First-principles data

SrCaNCl (R3m), +1.2% biaxial strain in the (0001) plane
functional: PET-OMAD-S (machine-learned potential)
volume: 20.7 Å³/atom